{"compound": "As2Se3", "space_group": "P-1", "system": "electrons", "method": "r2SCAN + SOC", "Seebeck coefficient at 600 K (doping 1e+21 per cm³) [μV/K]": -69}
{"compound": "Ti2Pt2InSb", "space_group": "I-42d", "system": "electrons", "method": "HSE06 + SOC", "Seebeck coefficient at 600 K (doping 1e+18 per cm³) [μV/K]": -722, "Seebeck coefficient at 600 K (doping 1e+19 per cm³) [μV/K]": -523, "Seebeck coefficient at 600 K (doping 1e+20 per cm³) [μV/K]": -326, "Seebeck coefficient at 600 K (doping 1e+21 per cm³) [μV/K]": -143}
{"compound": "BaCaMgBi2", "space_group": "Cmc21", "system": "electrons", "method": "r2SCAN + SOC", "remark": "The undoped crystal's own electrons and holes change the coefficient by 10 μV/K or more up to 10¹⁸ per cm³ at 300 K, up to 10¹⁹ at 600 K and up to 10²⁰ at 900 K, and the second set's often at heavier doping and lower temperature too. Those values hang on the gap, and on giving electrons and holes the same relaxation time. r2SCAN usually makes a gap too narrow. HSE06 gives these bands a gap of 0.11 eV", "Seebeck coefficient at 600 K (doping 1e+18 per cm³) [μV/K]": -17}
{"compound": "ZnS", "space_group": "P3m1", "system": "electrons", "method": "HSE06 + SOC", "Seebeck coefficient at 600 K (doping 1e+18 per cm³) [μV/K]": -376, "Seebeck coefficient at 600 K (doping 1e+19 per cm³) [μV/K]": -188, "Seebeck coefficient at 600 K (doping 1e+20 per cm³) [μV/K]": -62}
{"compound": "double perovskite Ba2MgUO6", "system": "electrons", "method": "r2SCAN + SOC", "remark": "The undoped crystal's own electrons and holes change the coefficient by 10 μV/K or more up to 10¹⁸ per cm³ at 900 K, and the second set's often at heavier doping and lower temperature too. Those values hang on the gap, and on giving electrons and holes the same relaxation time. r2SCAN usually makes a gap too narrow. HSE06 gives these bands a gap of 3.63 eV; The electrons are so heavy that they may hop rather than move in bands, which the calculation assumes", "Seebeck coefficient at 600 K (doping 1e+21 per cm³) [μV/K]": -218}
{"compound": "Ba3Ga2Sb4", "space_group": "C2/m", "system": "electrons", "method": "r2SCAN + SOC", "remark": "The undoped crystal's own electrons and holes change the coefficient by 10 μV/K or more up to 10²⁰ per cm³ at 300 K, up to 10²⁰ at 600 K and up to 10²¹ at 900 K, and the second set's often at heavier doping and lower temperature too. Those values, of which some even have their sign reversed, hang on the overlap, and on giving electrons and holes the same relaxation time. r2SCAN can close a real gap. HSE06 gives these bands no gap", "Seebeck coefficient at 600 K (doping 1e+19 per cm³) [μV/K]": -1}
{"compound": "CaRhIn4", "space_group": "Pmma", "system": "holes", "method": "HSE06 + SOC", "Seebeck coefficient at 600 K (doping 1e+18 per cm³) [μV/K]": 2, "Seebeck coefficient at 600 K (doping 1e+19 per cm³) [μV/K]": 2, "Seebeck coefficient at 600 K (doping 1e+20 per cm³) [μV/K]": 2, "Seebeck coefficient at 600 K (doping 1e+21 per cm³) [μV/K]": 1}
{"compound": "LaSnF7", "space_group": "P21/c", "system": "electrons", "method": "HSE06 + SOC", "Seebeck coefficient at 600 K (doping 1e+21 per cm³) [μV/K]": -30}